{"formula": "(0001) surface of wurtzite CoO bearing 5.7 bridging OH groups per square nanometre, representing cobalt native oxide", "case": "reaction C4H9O3P* + H* + H2O → BuPO3H2 + OH* at a full inhibitor layer of butylphosphonic acid (bound by BuPO3H2 → PC4H10O3* + H*; 2.8 per nm²), 1.40 nm² supercell", "xc": "r2SCAN+rVV10", "remark": "this method missed its lab check on layers' densities and losses; other bonds change too", "reaction energy between isolated reactants and isolated products [eV]": 2.04}
{"formula": "bare Mo(110) slab", "case": "reaction [C6H6N]* + MoF6 → F* + [C6H6N]MoF5* at a full inhibitor layer of aniline (bound by aniline → C6H6N* + ½ H2; 2.6 per nm²), 1.54 nm² supercell", "xc": "r2SCAN+rVV10", "remark": "not checked against measurements; the adsorbed precursor is ionized, so this holds only at about one per cell", "transition-state energy relative to the adsorbed state [eV]": 0.70}